- TaMn2Pt3 (P4/mmm): DFT (r2SCAN) absolute local spin moment on Mn including SOC 4.03 Bohr magnetons
- Ca2MgO3 (#164): r2SCAN with spin–orbit coupling spin-orbit-induced spin splitting in the valence band 0.00 meV, linear spin-splitting coefficient for holes 0.00 eV Å, spin-orbit-induced spin splitting in the conduction band 0.00 meV, SOC-induced spin-splitting parameter α (conduction band) 0.00 eV Å
- Y2PdCu (P4/mmm): DFT (r2SCAN) L* value 72, a* coordinate in CIELAB color space 4, b* 13, chroma in the CIE L*a*b* colour space 14
- YZrAu4 (#123): DFT (r2SCAN) ε′(633 nm) 6.4, ε″(633 nm) 23